DFT results

Calculations on MnCdSi (P4/nmm) with GGA-PBEsol (remark: not the ground state) yield a transverse sound velocity vt of the polycrystalline aggregate of 2.561 km/s and a θD from the mean sound velocity of 344.6 K.
With r²SCAN, we obtain for Nb5WCo4 (P4/mmm) (+1.5% uniaxial strain along [001]) a mean density of states in a window of roughly ±0.2 eV centred on EF of 1.113 states/eV per atom, a total energy per atom referenced to zero strain of 2.771 meV atom⁻¹ and a σ (uniaxial, tension positive) of 3.633 GPa.
Calculations on Gd4Rb3CsO8 (R-3m) with r²SCAN yield a directionally averaged hole effective mass (harmonic mean) of 1.189 mₑ, a G_Hill of 45.92 GPa, a modulus of elasticity (Hill average) of 116.3 GPa, a stiffness matrix element C11 of 181.0 GPa, a stiffness matrix element C12 of 54.40 GPa and a stiffness matrix element C13 of 35.17 GPa.
With GGA-PBEsol, we obtain for Sn3AuPd12 (P4/mmm) a power reflection coefficient at 589 nm of 62.96 %, a real part of the complex refractive index at 589 nm of 2.871, an extinction coefficient k at 589 nm of 4.002 and an extinction coefficient k at 193 nm of 1.625.
Calculations on Ag3Te6BrCl2 (P1) (under 6 GPa) with HSE03 yield a calculated bandgap of 0.00 eV.
With GGA-PBEsol, we obtain for Li6PO5I (F-43m) an atomic volume of 11.4 Å³/atom.
With GGA-PBEsol, we obtain for VSi2C3 (Cmc2_1) (Cmc21-ordered, unlike-pair fraction 44%) a mean density of states in a window of roughly ±0.4 eV centred on EF of 0.413 states/eV per atom, a spin polarisation of the electronic states near the Fermi level of 40.50 % and a maximum local spin moment of 0.764 μB.
With LDA, we obtain for ScCuF4 (P-43m) (under 4 GPa) an atomic volume of 14.1 Å³/atom.
With HSE06@PBE, we obtain for GeSi4C5 (Cm) a calculated bandgap of 2.29 eV.
With LDA, we obtain for Li4FeP2 (Immm) a mean density of states in a window of roughly ±0.2 eV centred on EF of 0.499 states/eV per atom, a spin polarisation of the electronic states near the Fermi level of -34.56 %, a G_Hill of 8.05 GPa, a modulus of elasticity (Hill average) of 20.99 GPa, a maximum local spin moment of 2.341 μB and a MAE (positive for easy axis) of 0.331 meV atom⁻¹.
Calculations on W3Nb2S2Se8 (P3m1) with r²SCAN+rVV10 yield an atomic volume of 20.7 Å³/atom.
Calculations on CuLi2AsS4 (Pc) with r²SCAN (remark: doubtful) yield a directionally averaged hole effective mass (harmonic mean) of 1.050 mₑ.
With HSE, we obtain for Co4RhNi (P-6m2) a wavenumber of the lowest-lying optical phonon at the Brillouin zone centre (negative if imaginary) of 69.35 cm-1.
With PET-MAD-S 1.6+D3(BJ) (machine-learned potential), we obtain for PbZrO3 (P21/m) a G_Hill of 50.53 GPa, a modulus of elasticity (Hill average) of 130.5 GPa, a Poisson's ratio from the Hill-averaged bulk and shear moduli of 0.291, a polycrystalline longitudinal elastic wave velocity vl of 4.523 km/s, a transverse sound velocity vt of the polycrystalline aggregate of 2.455 km/s and a θD from the mean sound velocity of 340.6 K.
With PBEsol+DMFT, we obtain for AuNi4Pt5 (P4/mmm) a maximum long-time d-shell magnetic moment in the paramagnetic phase of 0.351 μB, a largest equal-time local magnetic moment of any d shell of 1.065 μB and a mass enhancement factor of 1.571.
Calculations on GaTi6Si (P-6m2) with LDA yield a formation energy per atom of -0.46 eV atom⁻¹.
Calculations on NaAlSTe (I212121) with r²SCAN (remark: doubtful: it includes the strain energy of another functional's geometry) yield a formation energy per atom of -1.11 eV atom⁻¹.
Calculations on SnFr2H6 (P-3m1) with SCAN yield a calculated smallest direct gap of 1.779 eV.
Calculations on Co2NiTa (P4/mmm) with AM05 (remark: doubtful: it includes the strain energy of another functional's geometry) yield a formation energy per atom of -0.29 eV atom⁻¹.
With WC, we obtain for CrAgLiO4 (I-4) (uniaxially strained by +3.6% along [001], zero transverse strain) a calculated smallest direct gap of 1.767 eV.
With PET-OMat-S (machine-learned potential), we obtain for AlMg2NaSeS3 (Cm) ((010) in-plane biaxial strain of -1%) a total energy per atom referenced to zero strain of 0.723 meV atom⁻¹ and a half-trace of the in-plane stress tensor (compression negative) of -0.493 GPa.
With GGA-PBEsol, we obtain for Mn3FeNi4 (P4/mmm) a stiffness matrix element C11 of 260.7 GPa, a stiffness matrix element C12 of 79.76 GPa, a stiffness matrix element C13 of 180.0 GPa, a stiffness matrix element C33 of 224.4 GPa, a stiffness matrix element C44 of 124.1 GPa and a Poisson's ratio from the Hill-averaged bulk and shear moduli of 0.340.
Calculations on Pb3MgSe2Te2 (Cmmm) with CAM-B3LYP yield a calculated bandgap of 2.96 eV.
With GGA-PBEsol, we obtain for Lu2IrCo (P4/mmm) a calculated bandgap of 0.00 eV.
Calculations on Hf4Mo (C2/m) with r²SCAN yield a density of 12.95 g/cc, a mean NN distance of 2.765 angstrom, a lattice constant a of 14.10 angstrom, a lattice parameter b of 4.828 angstrom, a unit-cell parameter c of 3.125 angstrom and a β (conventional cell) of 102.5 degrees.
With vdW-DF3-opt2, we obtain for W5Ta2 (C2/m) ((001) in-plane biaxial strain of +3%) a mean density of states in a window of roughly ±0.2 eV centred on EF of 0.440 states/eV per atom.
Calculations on Al3GaPSb3 (R3m) with LDA yield an atomic volume of 26.5 Å³/atom.
Calculations on Pb5SSe4 (C2/m) (+2% biaxial strain in the (001) plane, other dimensions held) with PET-MAD-S 1.6 (machine-learned potential) yield a total energy per atom referenced to zero strain of 8.241 meV atom⁻¹ and a half-trace of the in-plane stress tensor (compression negative) of 2.154 GPa.
With SCAN+rVV10, we obtain for FeTaSb (P6_3mc) a calculated smallest direct gap of 0.340 eV.
With r²SCAN, we obtain for Mn2SnF6 (P-31m) a directionally averaged hole effective mass (harmonic mean) of 2.563 mₑ and a maximum local spin moment of 4.608 μB.
Calculations on NaAgI6 (P-1) (+1.5% biaxial strain in the (001) plane, other dimensions held) with MS-PBEl yield a calculated smallest direct gap of 0.648 eV.
With HSE, we obtain for Na4SeO5 (I4) (on the lattice of Na4TeO5) a calculated smallest direct gap of 3.475 eV.